Calculated properties

Calculations on 4H-SiC (P63mc) doped with beryllium to 1.3×10²¹ cm⁻³ (2.78% of the carbon sites) (uncharged dopants in a regular array, each on a quasi-cubic site next to 4 silicon atoms, r2SCAN lattice as before doping, 3m symmetry at the dopant, SOC ignored) with TASK on r2SCAN geometries (remark: not checked against measurements; another form is close in energy, and other methods may prefer it; the valence band edge is ill-defined) yield a theoretical center energy of the second-lowest majority-spin in-gap band relative to Ev of 0.63 eV, a theoretical second-lowest majority-spin in-gap impurity band bottom above the VBM of 0.36 eV, a theoretical top of the second-lowest majority-spin impurity band in the gap above the valence band edge of 0.91 eV, a fractional occupancy of the second-lowest impurity band in the band gap, majority spin of 100 %, a share on Be of the second-lowest majority-spin impurity band in the gap of 25 % and a contribution of the neighbors of Be to the second-lowest majority-spin impurity band in the gap of 26 %.
With rev-vdW-DF2, we obtain for adsorbed AlH(CH3) on CoAl(110) (mixed Al/Co termination, Al precoverage 14.3 nm⁻²) (slab area 0.91 × 10⁻¹⁴ cm² per cell) a sum of net atomic Bader charges over the adsorbate of -0.39 e, a Δφ on adsorption of 0.03 eV and an upper end of the adsorbate's harmonic vibrational spectrum of 3022 cm^-1.
With DLPNO-CCSD(T)/CBS//B3LYP-D4 plus ωB97M-V/SMD solvation, we obtain for HF + Hf(OH)3(NHHfF3) → HfF4 + Hf(OH)3(NH2) (in water) (purely implicit solvation in pure water, undissociated molecules at 1 M) (remark: checked against only a few measurements; the continuum hydrates HF too weakly) a ΔG of reaction (25 °C) of -96.3 kJ mol⁻¹.
Calculations on the etch step (*C)3SiH + H2O2(g) → (*C)2SiH(OH) + *C(OH) (H2O2 breaking the Si-C back bond) on hydrogen-terminated 4H-SiC(0001) with one Si-H bond per top-layer Si atom (simulation box with 0.98 nm² in-plane area) with rev-vdW-DF2//r2SCAN+rVV10 (remark: not checked against measurements; on the hexagonally stacked one of this polytype's two terraces) yield an adsorption energy of the pre-reaction complex (negative if exothermic) of -0.16 eV.
Calculations on cation-codoped polar orthorhombic HfO2 containing Y (9.38% of cation sites) and V (9.38% of cation sites) (fully relaxed, one Hf26Y3V3O64 SQS, uniform switching through the tetragonal P4_2/nmc structure) with DFT (PBEsol) (remark: not checked against measurements) yield a ΔEsw (switching barrier) of 42.9 meV per formula unit, an energy of the switched state relative to the initial state, with the dopant sites unchanged of 7.4 meV per formula unit and a c-axis spontaneous polarization, half the polarization change on switching of 41.7 μC cm⁻².
Calculations on the reaction Al(CH3)3* → Al(CH3)2* + CH3* on Al/Sc-terminated Al3Sc(111) precovered with 2.5 Me-amd per nm² (2.03 nm² cell, Me-amd: N,N'-dimethylacetamidinate) with r2SCAN+rVV10//rev-vdW-DF2 (remark: the same calculation in rev-vdW-DF2 missed its lab check on clean surfaces' barriers; the barrier may be too high, as the path starts above the reactants' lowest state; the surface itself rearranges; the layer rearranges into a higher form than its reference, and a lower one may exist) yield a reverse activation energy relative to the separately adsorbed products of 1.20 eV and an energy of the activated complex relative to the reactant in the gas phase of -0.29 eV.
Calculations on an O atom (bonded to 3 In and 1 Zn; 3.11 Å from the defect) at an O vacancy with one H 2.2 Å away (charge -1; as H on metal; the missing O was bonded to 2 In and 1 Zn; the metals nearest to the vacant site are Zn at 1.7 Å, In at 1.7 Å, In at 1.9 Å, Zn at 3.1 Å and Zn at 3.5 Å) in amorphous oxide of In and Zn in the atomic ratio 1:1 with r2SCAN meta-GGA (remark: not checked against measurements; a learned potential made the glass; it may ionize in a larger cell; metals trap two of the electrons, and in HSE06 such forms are almost never as stable as charge +1; without the cell's charged background, about 0.2 eV higher per unit of positive charge; with the core hole its sign may differ) yield an O 1s BE shift (initial state only) vs. mean O BE of the defect-free film of 0.06 eV and an initial-state ΔBE(O 1s) vs. the same atom without the defect of -0.04 eV.
Calculations on a surface Al atom (bonded to 6 Al, and to Cl of the adsorbate; 0.3 Å above the adsorbate-free surface's top heavy atom) beside the adsorbed product of the step TiCl4 → TiCl3* + Cl* on bare Al(111) (coverage 0.91 per nm²) with r2SCAN on r2SCAN+rVV10 geometries (remark: the product may have lower forms) yield a Bader atomic charge q(Al) in the electronic ground state of 0.83 e and a Q_Bader of Al (final state, incl. core-hole charge) of -0.41 e.
With rev-vdW-DF2//r2SCAN+rVV10, we obtain for the reaction GaCl(g) + H* → GaHCl* (insertion in a surface bond) at a surface N atom on AlN (000-1) surface, H-covered (0.75 ML H (per top-layer atom), cell area 1.00 nm²) (remark: not checked against measurements) an energy of adsorption of the unreacted species (exothermic taken as negative) of -1.30 eV and a product energy relative to the isolated reactants of -0.63 eV.
Calculations on the band of the C-C stretch of CH bonded to two C and Hf (mixed with the bend of CH bonded to two C and Hf; the higher in wavenumber of 2 such; 2 modes per cell) at the reacting site after the step HfCp(NMe2)3 → Hf(C5H5)(NMe2)2* + NMe2* on unpassivated Si(100) reconstructed into asymmetric dimers with p(2×2) periodicity (computational cell 1.2 nm² in area) with r2SCAN+rVV10 (remark: the product may have lower forms) yield an average length of the stretching bonds of 1.417 Å, a Cartesian force constant of the bonded pair projected onto the bond axis of 28.8 eV/Å² and a share of the assigned vibration in the band of 80 %.
Calculations on Sc at the coincidence interface of Mo(001) with TiN(001) (one solute atom per 0.79 nm², matched at 8:9 surface cells, rotated by 45°, TiN strained by -0.7% and -0.7%) with r2SCAN meta-GGA (remark: not checked against measurements; an idealized interface, with no sites tried inside the TiN) yield a free-surface segregation energy of a substitutional solute in bulk molybdenum, segregated to the TiN fracture surface (negative if bound) of 1.59 eV.
With r2SCAN+rVV10, we obtain for a near-interface O vacancy in polar-face SiO2/4H-SiC interface model 3 (0.6 Å into the amorphous SiO2 from interface 2, the C face, (000-1), of 4H-SiC against SiO2, total charge 0, reaction: Si-C + H2O → Si-OH + H-C) (remark: one path at one site in one model; the bonds that change differ from those named; may include a change elsewhere in the stack; not checked against measurements) an EIS relative to neutral site + H2O(g) of -0.48 eV, an ETS − E(site⁰) − E(H2O, gas) of 2.53 eV and a final-state energy, EFS, with the bare neutral site and H2O in the gas phase as the energy zero of -0.62 eV.
With HSE06 on r2SCAN geometries, we obtain for an In atom (bonded to 6 O at 2.05 to 2.34 Å) in amorphous oxide of In and Zn in the atomic ratio 5:1 (pristine, quenched model 5) (remark: such values missed their lab check, which had only other elements; a learned potential made the glass) a C_Q(¹¹⁵In) of 282 MHz.
With DD-RSH-CAM, we obtain for aluminum-site copper (Cu_Al) in cubic AlP (remark: a further charge may be stable; this method missed its lab check) a q_max (stable charge states) of 0.00 e and a lowest stable defect charge state of -2 e.
With RPBE, we obtain for a defect pair of a tungsten-site vacancy and selenium-site phosphorus (V_W–P_Se) in 2H-WSe2 (P63/mmc) (2H polytype, at the measured lattice, charge -2, C1 but nearly Cs symmetry, local vibrational mode: the highest of 2) (remark: the ground state's spin is unsure; may depend on the cell's size and k-points) a mode frequency (harmonic) of 384 cm^-1.
Calculations on a defect pair of an oxygen-site vacancy and scandium-site aluminum (V_O–Al_Sc) in cubic Sc2O3 (minimum-energy configuration at every charge state) with HSE06 hybrid DFT (remark: the supercell may bias an open shell's anisotropy; not checked against measurements) yield a lowest principal value of the force dipole tensor at defect charge q = +1, Fermi level at the top of the valence band (positive when it dilates the crystal) of -11.0 eV, an elastic dipole tensor, middle principal component, q = +1, EF at VBM, positive if the defect expands the lattice of -7.7 eV and a largest principal elastic dipole component, q = +1, Fermi level referenced to and set at the VBM (positive sign for lattice dilation) of -5.5 eV.
With r2SCAN meta-GGA, we obtain for an O atom (bonded to 3 In and 1 Ga; to 2 In and 1 Ga without the defect; 2.49 Å from the defect) at interstitial H (charge -1; as H on metal; nearest metals Ga at 1.7 Å, In at 2.1 Å, Ga at 2.5 Å, Ga at 3.1 Å and Ga at 3.4 Å) in amorphous oxide of In and Ga in the atomic ratio 1:2 (remark: such values missed their lab check; a learned potential made the glass; usually not the lowest form at this charge) a ¹⁷O C_Q of -0.75 MHz and an EFG asymmetry parameter η of 0.72.
Calculations on Si(CH3)(OH)2–CH3 + HF2⁻(aq) (Si–C cleavage, low-k SiCOH cluster model) (extra explicit waters: 3, etchant: 1 M, mechanism: associative) with r2SCAN-D4/SMD//B3LYP-D4 (remark: this method missed its lab check) yield a Gibbs free energy barrier at 25 °C (largest rise from the reactants or any preceding minimum) of 141.9 kJ mol⁻¹ and a decadic logarithm of the Eyring–Polanyi rate per bond in s⁻¹ at 25 °C with etchant at 1 mol dm⁻³ of -12.1.
With HSE06-D3(BJ)//r2SCAN+rVV10, we obtain for the reaction Hf* + 4 F* + 2 C2H6(g) → Hf vacancy + HfF2(C2H5)2(g) + 2 HF(g) at a top Hf atom (originally bonded to 6 F) on (-111) surface of HfF4 (periodic surface cell, 1.78 nm² in area) (remark: r2SCAN+rVV10 missed its lab check on which materials etch) a total reaction energy per atom removed of 7.42 eV.
With CCSD(T)//ωB97X-D3(BJ), we obtain for the homogeneous gas reaction in which TiH3Br and SiH4 swap ligands to yield TiH4 and SiH3Br (remark: not checked against measurements) a ΔH of reaction at 298 K of 139.4 kJ mol⁻¹.
With rev-vdW-DF2 on r2SCAN+rVV10 geometries, we obtain for the reaction Si-H + CH3OH → Si-OCH3 + H2 of one molecule with one Si-H bond in a-Si:H supercell of composition H12Si108 (hydrogen atomic fraction 10%) (one 1.49 Å bond taken as representative, with the attacked Si bonded to 1 H and 3 Si and the leaving H bonded to 1 Si) (remark: not checked against measurements; a learned potential made the glass; some cells of the glass have a lower form) an insertion energy of the intact molecule from the gas phase to a site beside the bond in the empty glass of -0.53 eV.
With HSE06 hybrid DFT, we obtain for a defect pair of the hydrogen interstitial and arsenic-site selenium (H_i–Se_As) in GaAs (total magnetization (μB): 0 for q = +2, 1 for q = +1, metastable minimum for q = +1) (remark: one charge is never the lowest (negative U); the pair isn't bound at some charges; such energies were too low in their lab check) an Eem^vert (e⁻ capture, initial q = +2) of 0.08 eV, an optical ionization energy (vertical) for electron detrapping from charge +1 of 0.76 eV, a vertical transition energy for radiative hole capture, initial charge state +1 of 0.59 eV and a vertical photoionisation energy for hole release from charge state +2 of 1.27 eV.
Calculations on indium-site cobalt (Co_In) in bixbyite In2O3 (Ia-3) (indium site having 6 oxygen neighbours, mean distance 2.18 Å, excess of spin-up over spin-down worth 4 μB at charge 0 and 3 μB at charge -1) with r2SCAN meta-GGA (remark: the spin is unsure; a lower electronic state was found; one charge would lose its carrier to a band; such values missed their lab check) yield a lattice relaxation energy in charge state 0, starting from the relaxed structure of charge state -1 of 0.68 eV, an electron–phonon coupling strength (Huang–Rhys factor) in charge state 0, from the geometry of charge state -1 of 12, an effective phonon energy at charge 0, 0/-1 configuration coordinate of 50 meV and an effective phonon energy at charge -1, 0/-1 configuration coordinate of 47 meV.
Calculations on an O atom (bonded to 3 Ga; 2.72 Å from the defect) at an O vacancy holding two H (charge 0; as two H on metals; the missing O was bonded to 3 Ga; nearest metals Ga at 1.8 Å, Ga at 1.9 Å, Ga at 2.0 Å, Ga at 2.8 Å and Ga at 3.2 Å) in amorphous Ga2O3 (a-Ga2O3) with r2SCAN meta-GGA (remark: not checked against measurements; a learned potential made the glass; with the core hole its sign may differ) yield an O 1s BE shift (initial state only) vs. mean O BE of the defect-free film of -0.61 eV and an initial-state ΔBE(O 1s) vs. the same atom without the defect of -0.01 eV.
Calculations on the reaction AlH* + F* + H2(g) → AlH2* + HF(g) at a top Al atom (originally bonded to 6 F) on 6-fold site of α-AlF3(01-12) (periodic surface cell, 1.92 nm² in area) with RPBE//r2SCAN+rVV10 (remark: not checked against measurements) yield a reaction energy of the ligand's uptake of 1.84 eV.
Calculations on substitutional N on the Ge site at a perfect screw dislocation in cubic Ge (Fd-3m) (Burgers vector 1/2⟨110⟩, line along ⟨110⟩, core structure: glide set, reconstructed with a double period, one defect per 16.1 Å of line) with r2SCAN meta-GGA yield a dNN(N) at the dislocation core, q = -1 of 1.90 Å, a net atomic charge of N at the dislocation core from Löwdin population analysis, charge state -1 of -0.76 e, a distance r from the core center, most stable site, charge state -1 of 1.2 Å and an excess Voronoi volume, in the undecorated dislocation core, of the lowest-energy site for defect charge -1 of 5.3 %.
With optB88-vdW//rev-vdW-DF2, we obtain for Ni(CH3N(CH2)CH2CH2N(CH3)CH3)Cl2 adsorbed on the Al-terminated NiAl(100) surface (remark: the same calculation in rev-vdW-DF2 missed its lab check) a formation energy relative to Ni(s), CH4(g), NH3(g), HCl(g) and H2(g) of -0.78 eV.
With r2SCAN + defect scattering theory, we obtain for Cl at a vacancy of Cu near Cu on Al's site in CuAl (C2/m) (replacing one 2d Al atom, cell with β = 125°) (remark: not checked against measurements) an isotropic average of the dilute-limit defect resistivity per at.% of 27.6 μΩ cm per at.%, an a-axis residual resistivity per atomic percent in the dilute limit of 33.6 μΩ cm per at.%, a dρ_0,b/dc (c → 0) of 24.7 μΩ cm per at.% and a residual resistivity increase per at.% of defects along [001], dilute limit of 22.8 μΩ cm per at.%.
With transition-state theory with Eckart tunneling on ωB97M-V//ωB97X-D3(BJ), we obtain for the gas-phase proton-transfer reaction TaF5 + HBr → TaBrF4 + HF (remark: this method missed its lab check on rates) a log₁₀[k∞(100 °C)/(cm³ molec⁻¹ s⁻¹)] of -16.6, a log₁₀[k∞(200 °C)/(cm³ molec⁻¹ s⁻¹)] of -15.8, a log₁₀[k∞(300 °C)/(cm³ molec⁻¹ s⁻¹)] of -15.3 and a log₁₀[k∞(400 °C)/(cm³ molec⁻¹ s⁻¹)] of -14.9.
With DFT (PBEsol), we obtain for the band of the antisymmetric deformation of CH3 bonded to Al (10 modes per cell) at the reacting site after the step O-SiMe3* + Al2Me6 → O-Al2Me5* + SiMe4 (earlier: SiMe3(NMe2) binds at O-H and loses NMe2 as HNMe2) on hydroxylated α-Al2O3(0001), with 15.3 bridging OH per nm² (1.4 nm² cell) (remark: not checked against measurements; the product may have lower forms; rough, from few k-points) an IR intensity per cell summed over both in-plane directions of 8.5 km/mol.
With ωB97X-D3(BJ), we obtain for the first-order saddle point on the gas-phase protolysis pathway from SiFI3 + HI to SiI4 + HF (on the singlet surface) an absolute value of the imaginary frequency of 245 cm^-1 and a Hirshfeld charge of the first reactant fragment of -0.01 e.
Calculations on Ruddlesden-Popper Sr5Ti4O13 with 4 Sr replaced by Ca per 2 formula units (lowest-energy arrangement among those sampled, no residual stress, space group C2221, a ≤ b on the ideal RP lattice, single domain, 0 K, constant-strain conditions) with DFT-LDA (remark: the same calculation in r2SCAN+rVV10 missed its lab check; functionals disagree over twofold along one direction) yield a smallest principal value of the zero-frequency dielectric tensor of 45.4, an intermediate principal component of the diagonalized static dielectric tensor of 160 and a static dielectric constant εs (largest principal component) of 199.